{"formula": "C5H10ErNO8", "sg": "P21, No. 4", "xc": "DFT-r2SCAN", "refractive index n for polarisation along θ = 35° from z, φ = 0° from x": 1.607, "n_b": 1.609, "refractive index n for polarisation along θ = 55° from z, φ = 180° from x": 1.645}
{"formula": "CaLaCrTiO6", "sg": "Pc, No. 7", "case": "T = 300 K", "xc": "r²SCAN+U", "median free path ℓ of the phonons that carry heat [nm]": 71, "thermal-conductivity-weighted median phonon group velocity [km s⁻¹]": 3.8, "median heat-carrier lifetime [ps]": 13}
{"formula": "thulium oxysulfide", "sg": "P-3m1, No. 164", "case": "T = 300 K", "xc": "DFT-r2SCAN", "frequency below which phonons contribute 50% of κ_L [cm⁻¹]": 71, "frequency below which phonons contribute 90% of κ_L [cm⁻¹]": 150}
{"formula": "WSi2O6", "sg": "C2/c, No. 15", "xc": "r²SCAN+U and HSE06", "wavenumber of the most intense infrared band [cm⁻¹]": 797, "I_IR of the strongest band [km/mol]": 1613, "total intensity of the IR-active modes [km/mol]": 8834, "highest polar LO phonon frequency [cm⁻¹]": 1217}
{"formula": "LaMg2Pd", "sg": "Cmcm, No. 63", "xc": "DFT-r2SCAN", "average linear coefficient of thermal expansion (CTE) at 100 K [ppm/°C]": 10.6, "average linear coefficient of thermal expansion (CTE) at 200 K [ppm/°C]": 13.8, "average linear coefficient of thermal expansion (CTE) at room temperature [ppm/°C]": 14.6, "average linear coefficient of thermal expansion (CTE) at 400 K [ppm/°C]": 15.0, "average linear coefficient of thermal expansion (CTE) at 500 K [ppm/°C]": 15.2, "average linear coefficient of thermal expansion (CTE) at 700 K [ppm/°C]": 15.4}
{"formula": "Ba2Mn2O5", "sg": "Pbam, No. 55", "xc": "r²SCAN+U and HSE06", "wavenumber of the most intense infrared band [cm⁻¹]": 470, "I_IR of the strongest band [km/mol]": 1474, "total intensity of the IR-active modes [km/mol]": 8933, "highest polar LO phonon frequency [cm⁻¹]": 678}
{"formula": "C15 KBi2", "xc": "r²SCAN+rVV10", "main Raman peak position [cm⁻¹]": 99}
{"formula": "P2-sodium cobalt oxide", "xc": "r²SCAN+U", "static ε_r": 8.0}
{"formula": "YNiB4", "sg": "I4/mmm", "xc": "DFT-r2SCAN", "energy below which phonons contribute half of the electrical resistivity at 77 K [meV]": 20}
{"formula": "PtN2Se2", "sg": "C2/m, No. 12", "xc": "r²SCAN+rVV10", "avg. on-site spring constant k of Pt [N/m]": 315, "avg. on-site spring constant k of N [N/m]": 794, "avg. on-site spring constant k of Se [N/m]": 160}
{"formula": "MgSn(PO4)2", "sg": "C2/m, No. 12", "xc": "DFT-r2SCAN", "wavenumber of the most intense infrared band [cm⁻¹]": 909, "I_IR of the strongest band [km/mol]": 2334, "total intensity of the IR-active modes [km/mol]": 8716, "highest polar LO phonon frequency [cm⁻¹]": 1283}
{"formula": "Ga2AlCrS6", "sg": "C2/c, No. 15", "case": "T = 300 K", "xc": "DFT-r2SCAN", "median free path ℓ of the phonons that carry heat [nm]": 130, "thermal-conductivity-weighted median phonon group velocity [km s⁻¹]": 3.7, "median heat-carrier lifetime [ps]": 33}
{"formula": "Bi3SbO7", "sg": "P-1", "case": "holes", "xc": "HSE06 with spin–orbit coupling", "max. power factor/τ (T = 300 K) [×10¹⁰ W/(m K² s)]": 11, "max. power factor/τ (T = 600 K) [×10¹⁰ W/(m K² s)]": 12, "max. power factor/τ (T = 900 K) [×10¹⁰ W/(m K² s)]": 13}
{"formula": "Cu2SiSe3", "sg": "Cmc21, No. 36", "xc": "HSE06 with spin–orbit coupling", "ratio of electrical conductivity to relaxation time at 900 K without doping [×10¹⁸ per Ω m s]": 0.00026}
{"formula": "Bi2MgO4", "sg": "C2/m, No. 12", "case": "hole carriers", "xc": "HSE06 with spin–orbit coupling", "max. power factor/τ (T = 300 K) [×10¹⁰ W/(m K² s)]": 12, "max. power factor/τ (T = 600 K) [×10¹⁰ W/(m K² s)]": 27, "max. power factor/τ (T = 900 K) [×10¹⁰ W/(m K² s)]": 43}
{"formula": "Ag2BiAsSe4", "sg": "Imma, No. 74", "xc": "DFT-r2SCAN", "E_f [eV atom⁻¹]": -0.18}